Calculated properties

Task: estimate the HSE06 ΔSCF on r2SCAN+rVV10 geometries result for a surface Al atom (bonded to 5 O, and to F of the adsorbate; 2.0 Å below the adsorbate-free surface's top heavy atom) beside intact adsorbed TaF5 on amorphous Al2O3 with 7.2 OH per nm² (coverage 0.90 per nm²) (remark: its lab check passed, but had no case like this; one small patch, and a learned potential made the glass; the surface is metastable, as it has a lower form; a bond of the surface opens).
Answer: Al 2p3/2 chemical shift referenced to the substrate's own Al 2p3/2 line 0.52 eV